gaseous BaCl⁺, singlet, cation of: barium monochloride
functional: ωB97X-D3(BJ)
d(Ba–Cl): 2.549 angstrom